Task: estimate the r2SCAN with HSE06 band edges result for terbium substituting for copper in CuBSeS (Cc) (remark: further charges may be stable).
Answer: zero-phonon line for hole capture in charge state +1 1.46 eV, structural relaxation energy after a defect of charge +1 captures a hole 0.77 eV, mean phonon energy ħω for hole capture at q = +1 22 meV, classical barrier for nonradiative hole capture in charge state +1 0.16 eV, photoluminescence peak energy for radiative recombination of a valence-band hole with the defect in charge state +1 0.69 eV and photoluminescence linewidth at room temperature for recombination of a valence-band hole with the defect in charge state +1 0.48 eV

Q: What does r2SCAN meta-GGA give for the Hf1 N4 Sc5(001) surface (C2/m) (Sc-terminated, with N and Sc beneath and, on the other side, Sc-terminated, with Sc and N beneath)?
A: The γ_avg is 1.78 J m⁻² and the tensile surface stress averaged over both faces and all in-plane directions is 0.9 N/m.

Task: estimate the DD-RSH-CAM result for Se vacancy in NbSeCl3 (P2/c).
Answer: (0/−) acceptor level above the valence band 2.25 eV and (0/−) acceptor level below the conduction band 0.42 eV

Task: estimate the r2SCAN meta-GGA result for the (102) surface of SrZnSbF (P4/nmm) (ending in ZnF over Sb, from the bulk band edges).
Answer: EA 3.42 eV

Task: estimate the r2SCAN meta-GGA result for the Mn1 Pt7(100) surface (Fm-3m) (MnPt3-terminated, with 4 Pt beneath).
Answer: work function 5.25 eV

Task: estimate the r2SCAN meta-GGA result for the B2 F1 Li6 O6 Rb1(010) surface (Pnma) (RbF-terminated, with Li beneath, from the bulk band edges).
Answer: ionisation energy 4.89 eV

Q: What does HSE06 hybrid DFT give for the C3 Mn1 N3 Na1(11-20) surface (R-3) (terminated by N (out of CN2), with C, N, CN (out of CN2), C, Na2Mn2, C and CN2 beneath, from the bulk band edges)?
A: The ionisation energy is 6.55 eV.

Q: What does HSE06 hybrid DFT give for the wurtz-stannite Cu2CdSiS4(010) surface (terminated by 2 S, with 2 Cu beneath, from the bulk band edges)?
A: The EA is 3.55 eV.

Q: What does r2SCAN with HSE06 band edges give for dysprosium substituting for copper in BaCu2O2 (I41/amd) (remark: further charges may be stable)?
A: The number of unpaired electrons outside 4f shells in charge state +2 is 0.00, the number of unpaired electrons outside 4f shells in charge state +1 is 1 and the number of unpaired electrons outside 4f shells in charge state 0 is 0.00.

Task: estimate the HSE06 hybrid DFT result for the Ca3 O7 Zr2(110) surface (Cmcm) (Ca-terminated, with ZrO4 beneath, from the bulk band edges).
Answer: ionisation energy 5.22 eV

Task: estimate the HSE06 hybrid DFT result for the As2 Ba1(010) surface (Pc) (terminated by a half-occupied layer of Ba, with As beneath, from the bulk band edges).
Answer: EA 2.21 eV

Q: What does r2SCAN with HSE06 band edges give for an O-site vacancy (V(O)) in O8 Sn3 Ti1 (Immm) (8m site (0.24, 0, 0.19), most favorable growth conditions for the defect) (remark: further charges may be stable)?
A: The E_form (EF at midgap) is 0.37 eV.